Simulation summary

optB88-vdW run on L12 Fe3Pt [Pm-3m], +3% uniaxial strain along [110] finished: avg. Fermi velocity vF = 3.043 10⁵ m/s, spin polarization near the Fermi level = -58.04 %, largest on-site spin moment = 2.730 μB [experiment: unstrained Fe3Pt (ordered fcc, Pm-3m): ordered moment = 2.7 μB (for Fe)]
SCAN0 run on cubic BaSrLaFeO6 [No. 216] (remark: not the ground state) finished: computed electronic band gap = 2.87 eV
HISS run on LiCa5Zn5Sn [Imm2] finished: computed electronic band gap = 0.00 eV
r2SCAN meta-GGA run on Ti2Te3 [R-3], -3% biaxial strain in the (10-10) plane finished: density of states within about 0.2 eV of the Fermi energy = 0.650 states/eV per atom, elastic strain energy = 17.05 meV atom⁻¹, average in-plane normal stress (+ tensile, − compressive) = -3.786 GPa